Within r²SCAN+rVV10, a slab model of the orthorhombic Pca21 ZrO2 (001) surface (free-standing, 6 cation layers) (c-polar, 1×2 cell, 2 OH⁻ on the +P face and 2 H⁺ on the −P face, 1 Nb-for-Zr and 1 N-for-O per 53 Å² cell, dopants in the surface cation layer at the −P end) (remark: not checked against measurements) is found to have a mean Nb ECoN of 3.9, an average Nb bond length of 1.883 angstrom, a mean QTAIM charge of Nb of 2.70 e, a mean number of cations bound to NH2 of 2, a mean bond length of NH2 of 2.33 Å and a mean Bader charge of NH2 of -0.64 e.